Calculated properties

At the HSE06 on r2SCAN+rVV10 geometries level, Mg-substituted Pbca Hf<sub>0.75</sub>Zr<sub>0.25</sub>O<sub>2</sub> (antipolar orthorhombic), Mg/(all cations) = 3.12%, compensating O vacancy site fraction = 1.56% (zero stress, one Hf<sub>23</sub>Zr<sub>8</sub>MgO<sub>63</sub> special quasirandom structure (SQS)) (remark: not checked against measurements) shows an energy relative to the polar orthorhombic Pca2_1 phase of -10.8 meV per formula unit.
According to B3LYP-D4/C-PCM with no outer waters, aqueous [Zr(C7H5O3)(OH)3(H2O)2] (distorted octahedral, singlet, ligand bound by 1 carboxyl O, protonated at phenolic O; ligand, in any protonation state: salicylate) has a Zr–O(carboxyl) bond length of 2.177 angstrom, a minimum Zr–OH bond distance of 1.990 angstrom, a longest Zr–O(hydroxo) distance of 1.999 angstrom, a shortest Zr–OH2 bond length of 2.347 angstrom and a greatest zirconium–oxygen bond length to an aqua ligand of 2.357 angstrom.
At the r2SCAN+rVV10 with HSE06 band edges level, boron on the sulfur site (B<sub>S</sub>) in CdI2-type HfS<sub>2</sub> shows a zero-phonon line for hole capture in charge state +1 of 1.01 eV, a reorganization energy for hole capture by the q = +1 defect of 0.35 eV, an average phonon energy ⟨ħω⟩ for hole trapping at a defect of charge +1 of 40 meV, a Huang–Rhys factor S (lower bound, hole capture, q = +1) of 8.7, a classical hole capture barrier (q = +1) of 0.32 eV and a full width at half maximum of the emission band at 300 K for hole capture at charge +1 of 0.34 eV.
At the r2SCAN level, an O atom (bonded to 1 Ga and 3 Zn; to 1 Ga and 2 Zn without the defect; 2.74 Å from the defect) at an O vacancy holding two H (charge 0; as two H on metals; the missing O was bonded to 1 Ga and 3 Zn; nearest metals Ga at 1.6 Å, Zn at 2.1 Å, Zn at 2.2 Å, Zn at 3.0 Å and Zn at 3.5 Å) in amorphous Ga-Zn oxide (Ga:Zn = 1:5) (remark: such values missed their lab check; a learned potential made the glass; includes a lasting rearrangement of the glass) shows a nuclear quadrupole coupling constant C_Q of ¹⁷O of -1.13 MHz and a η (EFG) of 0.63.
At the HSE06-D3(BJ)//r2SCAN+rVV10 level, the etch step (*Si)(*SiH)SiI2 → the surface without it + SiI2(g) (SiI2 leaving; once the site has reacted with 1 HI) on Si(110) with a single hydrogen atom chemisorbed on each first-layer silicon atom (simulation box with 1.25 nm² in-plane area) (remark: r2SCAN+rVV10 missed its lab check on barriers) shows a forward barrier height ΔE‡ of 1.48 eV and a transition-state energy relative to the adsorbed products of 0.90 eV.
According to HSE06-D3(BJ)//r2SCAN+rVV10, the etch step (*O)2SiF2 + HF(g) → (*O)SiF3 + *OH (HF breaking the Si-O back bond, with a neighbouring group of the surface as the proton's relay; once the site has reacted with 1 HF) on amorphous SiO<sub>2</sub> with a surface concentration of 1.4 free –OH sites/nm² (at the silicon atom that originally has 1.58 and 1.58 Å Si-F bonds and 1.59 and 1.60 Å Si-O bonds, losing the 1.60 Å bond, 1.45 nm² per cell) (remark: not checked against measurements; one patch of a glass that a learned potential made; one site of one small amorphous model; other bonds change too; the surface is metastable, as it has a lower form) has a reaction energy from separated reactants to product of 0.06 eV.
At the RPBE//rev-vdW-DF2 level, the surface reaction RuOF<sub>4</sub>_ads → RuOF<sub>3</sub>_ads + F_ads on Ru(0001) with 11.8 × 10¹⁴ cm⁻² of preadsorbed F (slab area 1.02 × 10⁻¹⁴ cm² per cell) shows an E<sub>a</sub>,app (from the gas-phase reactant) of 3.53 eV.
According to BEEF-vdW on rev-vdW-DF2 geometries, an ordered monolayer of the phosphonic acid C12H11O3P (R-PO(OH)2 → RPO3H* + ½ H2, R = biphenyl-4-yl) on bare Rh(111) surface (remark: this kind of calculation missed its lab check) has a SAM packing density with the lowest energy per adsorbate (3.22 vs 4.02 vs 4.6) of 4.02 molecules/nm².
At the HSE06 level, a complex of scandium on the hafnium site and nitrogen on the oxygen site (Sc<sub>Hf</sub>–N<sub>O</sub>) in monoclinic HfO<sub>2</sub> (charge -1, spin 1/2, on the O site with 4 Hf at a mean 2.20 Å, about C1 symmetry, nucleus: O with 4 Hf at 2.12 to 2.29 Å, 2.61 Å from the atom with the most spin) (remark: this charge is never the stable one) shows an isotropic part of the ¹⁷O hyperfine tensor of -10.7 MHz, an anisotropic ¹⁷O hyperfine coupling constant b (A∥ = a + 2b) of -4.27 MHz, an integrated spin magnetization in the atom's Voronoi volume of 0.024 electrons, a s-projected spin magnetization within the atom's PAW sphere of 0.001 electrons and a p-orbital spin population in the atom's PAW sphere of 0.020 electrons.
At the r2SCAN on HSE06 geometries level, a complex of niobium on the zirconium site and magnesium on the zirconium site (Nb<sub>Zr</sub>–Mg<sub>Zr</sub>) in baddeleyite (ZrO<sub>2</sub>) (charge -2, spin 1/2, about C1 symmetry, nucleus: O with 1 Zr at 1.98 Å, 1 Nb at 1.99 Å and 1 Mg at 2.16 Å, 1.99 Å from the atom with the most spin) (remark: in a test radical the isotropic part was over 25% off the all-electron value) shows an isotropic part of the ¹⁷O hyperfine tensor of 0.77 MHz and an anisotropic ¹⁷O hyperfine coupling constant b (A∥ = a + 2b) of -3.46 MHz.
According to HSE06, an N vacancy with added H near the interface of Al2O3 on GaN(0001) (1.5 Å into the GaN from interface 1, the Ga face, (0001), of GaN against Al2O3) (remark: one site in one model; the defect moves or rebonds away from this site; includes a wider rearrangement of the stack; its depth differs with its charge; not checked against measurements) has a binding energy relative to an isolated H atom with the Fermi level at the conduction band minimum of GaN (positive = bound) of 1.84 eV.
At the DD-RSH-CAM level, germanium on the selenium site (Ge<sub>Se</sub>) in MgZn<sub>7</sub>Se<sub>8</sub> (space group F-43m, #216) (ordered alloy, 16e site, 4 Zn neighbours at a mean 2.47 Å) shows a zero-phonon line for hole capture in charge state -1 of 1.80 eV, a reorganization energy for hole capture by the q = -1 defect of 0.44 eV, an average phonon energy ⟨ħω⟩ for hole trapping at a defect of charge -1 of 23 meV, a Huang–Rhys factor S (lower bound, hole capture, q = -1) of 18.9, a classical hole capture barrier (q = -1) of 1.05 eV and a free-to-bound emission peak (radiative hole capture, initial q = -1) of 1.36 eV.